Compound; Symmetry; System; Theory; Remark; Result; expt.
SiSeS; I212121; -; r²SCAN; -; "shear modulus 20 GPa; Young's modulus E 47 GPa"; -
CrTiN2; R-3m; -; r2SCAN, quasi-harmonic to first order; -; "average linear CTE at 300 K (r2SCAN) 6.4 ppm/K; average linear thermal expansion coefficient from 300 to 1000 K calculated with r2SCAN 8.1 ppm/K; r2SCAN-calculated mean Grüneisen constant at 300 K 1.55; r2SCAN thermal pressure coefficient at 300 K 5.20 MPa/K"; -
Zn3P4S(100) slab; Pna2_1, orthorhombic; -; r²SCAN; -; surface energy per unit area 0.4 J/m^2; -
TiTa3; Pm-3n, cubic; -; r²SCAN; -; volume per atom 18 Å^3/atom; -
ordered MgCuSn0.5Ge0.5; P-4m2, tetragonal; -; r2SCAN+rVV10; -; "smallest principal plasma frequency ħω_p 6.50 eV; Ep,mid/Ep,max of the three principal plasma energies 1; solar absorptivity of a planar surface 31 %; light transmittance τv of a layer of thickness 10 nm under daylight illumination 79 %; negative of the ratio of the real to the imaginary part of the permittivity at 633 nm 2.06; power reflection coefficient at 633 nm 71 %"; -
CuAlSi2P4; I-4; -; MPB, on r2SCAN with the gap of HSE06; -; min. pitch of two adjacent waveguides operating at 1310 nm 956 nm; -
AgZn2InSe4; I-42m, tetragonal; carriers: electrons; a thermal average over PBEsol's bands (fitted to HSE06's); -; HSE06 conductivity effective mass of electrons 0.128 m₀; -
Mg6Zn2NiO9; P-3m1, trigonal; temperature: 300, grain: 20; r²SCAN; without scattering by spins; "maximum directional lattice thermal conductivity at 300 K from the Boltzmann transport equation with r2SCAN 13.29 W/(m K); direction-averaged phonon thermal conductivity of the isotopically pure crystal at 300 K from the Boltzmann transport equation with r2SCAN 11.67 W/(m K); a-axis lattice thermal conductivity at 300 K (r2SCAN, phonon BTE) 13.29 W/(m K); κph(300 K) parallel to b from the Peierls–Boltzmann equation at the r²SCAN level 13.29 W/(m K); lattice thermal conductivity along the c axis at 300 K (BTE, r2SCAN) 6.82 W/(m K)"; -
Ba4La4AlTi7O21N3; P1; (103) surface; r²SCAN; -; surface energy per unit area 1.2 J/m^2; -
SrCa2Co3N3; Cmmm; -; r²SCAN; -; volume per atom 16 Å^3/atom; -
CdInPS; R3m; temperature: 300; HSE; -; "phonon thermal conductivity in the direction of highest conductivity at 300 K from HSE06 Boltzmann transport calculations 20.34 W/(m K); average isotopically pure lattice thermal conductivity at 300 K (BTE, HSE06) 20.81 W/(m K); fraction of the scattering of heat-carrying phonons arising from four-phonon (4ph) processes in an HSE06 Boltzmann transport calculation at 300 K 21.1 %; thermal-conductivity-weighted median phonon mean free path at 300 K from HSE06 BTE calculations 271.5 nm; BTE-calculated a-axis lattice thermal conductivity κL at T = 300 K at the HSE06 level 20.34 W/(m K); bb component of the lattice thermal conductivity tensor at 300 K (BTE with HSE06 force constants) 20.34 W/(m K)"; -
Sc3AlN2; P63/mmc; -; r2SCAN with the coupling to phonons; -; linear specific heat coefficient γel (r2SCAN, incl. any SOC correction) 7.48 mJ/(mol K²); -
Al11O15N; P1, triclinic; -; HSE; -; ΔEf -3.0 eV/atom; -
MgCd2Te3; Cc; -; r2SCAN+rVV10; -; net spin moment 0.0 μ_B/atom; -
ZnTiWO6; P2_1, monoclinic; -; r²SCAN; -; "shear modulus 36 GPa; Young's modulus E 95 GPa"; -
LiVFe2Si2; P-3m1, trigonal; -; r²SCAN; -; net spin moment 0.0 μ_B/atom; -
Na2BaO(112) slab; I4/mmm, tetragonal; -; r²SCAN; -; electron work function 2.1 eV; -
Na12Mg8GeTe12; Im-3, cubic; -; r²SCAN; -; bulk modulus K 21 GPa; -
KTi2SbO6; Pma2; -; r²SCAN; -; net spin moment 0.0 μ_B/atom; -
LiTaO3; Pnna; -; r²SCAN; -; net spin moment 0.0 μ_B/atom; -
3R β-indium(III) selenide; -; -; r2SCAN+rVV10; -; "mass density 5.63 g/cm3; formation energy with respect to competing phases 35 meV/atom; cohesive energy 3.32 eV/atom"; In2Se3 (phase not stated): density 5.7 g/cm³, cohesive energy 3.05 eV per atom (heats of formation)
Cu2Sc2Ge4O13; P2_1/m, monoclinic; -; r2SCAN+U; -; "MFP above which phonons contribute half of κL at 300 K from the Boltzmann transport equation with r²SCAN+U 33.3 nm; four-phonon contribution to the total scattering rate of heat-carrying phonons at 300 K (BTE, r2SCAN+U) 20.6 %"; -
Y4BS3; Pm-3m; -; r²SCAN; -; volume per atom 21 Å^3/atom; -
Ta2MnB2; P4/mbm; -; r²SCAN; -; net spin moment 0.0 μ_B/atom; -
Be2NOF5; P2_12_12_1, orthorhombic; element: O; the Bethe-Salpeter equation for an X-ray absorption spectrum (on r2SCAN's bands); -; BSE absorption cross-section at the first O K-edge peak 8.75 Mb; -
beta-potassium silanide; -; -; r²SCAN; -; bulk modulus K 13 GPa; -
Ag2InBTe4; I-4, tetragonal; -; HSE; -; calculated minimum direct band gap 1.48 eV; -
YI2; I4/mmm; (107) surface; r2SCAN+rVV10; -; surface energy per unit area 0.2 J/m^2; -
Mo2Si(101) slab; I4/mcm, tetragonal; -; r²SCAN; -; surface energy per unit area 2.5 J/m^2; -
Ti4CN2; Cmmm; spin-orbit: if heavy; anisotropic Eliashberg theory in r2SCAN; -; r2SCAN superconducting critical temperature from the anisotropic Eliashberg equations with any spin–orbit coupling (SOC) correction applied 0.0 K; -
NiIr3(110) slab; Pm-3m, cubic; -; r²SCAN; -; electron work function 5.0 eV; -
Mo4S7; Pm, monoclinic; -; HSE; -; calculated minimum direct band gap 0.06 eV; -